| Formula | Space group | System | Theory | Remark | Result |
|---|---|---|---|---|---|
| ordered Hf₀.₅Zr₀.₅O₂ | No. 7 | tungsten–vacancy complex (W_Hf–v_O), ordered alloy phase | HSE06 | some electrons of W_Hf–v_O(-3) may be the host's own; some electrons of W_Hf(-3) may be the host's own | E_bind (positive if bound) for W_Hf (q = -3) + v_O (q = 0) -> (W_Hf-v_O) (q = -3) 1.59 eV |
| monoclinic hafnium oxide | - | lanthanum–zirconium complex (La_Hf–Zr_Hf) | HSE06 | - | E_bind (positive if bound) for La_Hf (q = 0) + Zr_Hf (q = 0) -> (La_Hf-Zr_Hf) (q = 0) 0.02 eV; E_bind (positive if bound) for La_Hf (q = -1) + Zr_Hf (q = 0) -> (La_Hf-Zr_Hf) (q = -1) 0.02 eV |
| monoclinic zirconia | No. 14 | strontium–hydrogen complex (Sr_Zr–Hᵢ) | HSE06 | - | E_bind (positive if bound) for E_F at midgap 0.68 eV; E_bind (positive if bound) for E_F at the CBM -0.07 eV |
| wurtzite GaN | P63mc | B on Ga's site next to interstitial Ga | HSE06 | - | E_bind (positive if bound) for neutral defects 3.66 eV |